We ran PET-MAD-S 1.6 (machine-learned potential) on rhombohedral ordered HgSe0.4Te0.6 in R-3m and found that its formation energy per atom is -0.07 eV/atom.
When Hf2TiVO8 in Cm (+2% biaxial strain in the (100) plane) is calculated with PBE0, the maximum local spin moment is 0.747 μB.
When PtCuAl2 in Cm is calculated with GGA-PBE, the D(E) averaged from about 0.2 eV below to about 0.2 eV above EF is 0.263 states/eV per atom, the mean Fermi speed is 7.744 10⁵ m/s, the Drude plasma energy ħω_p averaged over directions is 5.933 eV and the direction-averaged resistivity scaling figure of merit (ρ0λ) is 13.19 10⁻¹⁶ Ω m².
When monoclinic GaB2N2Sb in Cm is calculated with r2SCAN meta-GGA (remark: doubtful: it includes the strain energy of another functional's geometry), the formation energy per atom is -0.19 eV/atom.
We ran GGA-PBEsol on tetragonal Hf2CN in P4/mmm (ε_biax = -1.6% in the (001) plane) and found that its unit cell dimension a is 3.165 Å, its unit-cell parameter c is 4.574 Å, its volumetric mass density is 13.88 g cm⁻³, its mean nearest-neighbour (NN) spacing is 2.238 Å, its shortest N nearest-neighbour distance is 2.238 Å and its longest N–neighbour distance in the first coordination sphere is 2.287 Å.
We ran GGA-PBE on orthorhombic ordered PbHf0.5Ti0.5O3 in Pmm2 (ε_biax = +0.8% in the (001) plane) and found that its cell volume per atom is 13.9 Å³ per atom.
When hexagonal ordered Ba0.5Sr0.5MnO3 in P-6m2 is calculated with DFT-LDA (remark: not the ground state), the magnetic moment is 0.58 μB/atom.
When triclinic Mn2AuAgF6 in P-1 is calculated with PBE+U, the formation energy per atom is -2.10 eV/atom.